Calculated properties

Mn7Pd9 in I4/mmm, +1.2% biaxial strain parallel to (110) by GGA-PBEsol (remark: not the ground state) => electronic density of states near the Fermi level (within about 0.4 eV) 0.485 states/eV per atom, electron spin polarization in an energy window around E_F -21.05 %, max. atomic spin moment m_s 3.910 μ_B, E_strained − E_unstrained 2.913 meV atom⁻¹, average of the two in-plane principal stresses (tension taken as positive) 2.851 GPa
NbWZr2S8 in P3m1 by r2SCAN+D3(BJ) => electronic density of states near the Fermi level (within about 0.4 eV) 0.324 states/eV per atom